According to vdW-DF-C09, a sheet of Mo2ReS5Te (Cm) (2 layers) (remark: doubtful) has a work function Φ of 4.77 eV.

According to DFT (r2SCAN), the (010) face of Rh3Ir2 (P21/m) (film thickness 3.8 Å) has an average nearest-neighbor distance of 2.549 Å, a film thickness measured between the outermost atomic centers of 1.895 Å and a shortest interatomic contact of 2.514 Å.

According to hybrid DFT (HSE06), Ag2Ni4MgLi11 (Cm) (remark: doubtful: it includes the strain energy of another functional's geometry) has a ΔE_f of 0.05 eV atom⁻¹.

At the DFT (PBEsol) level, a F atom occupying a N lattice site (FN) in δ′-niobium nitride (1 in every 18 substituted) shows a ΔE_sub of 2.04 eV.